First-principles data

| crystal | symmetry | case | theory | remark | result |
|---|---|---|---|---|---|
| ZrAl6 | Fm-3m | - | OFR2 | doubtful | DOS near EF (about ±0.2 eV) 0.470 states/eV per atom |
| ζ′-Au5Sn | - | +4.5% shear strain between [0001] and [1-100] | MS-PBEl | doubtful | strain energy 4.013 meV/atom |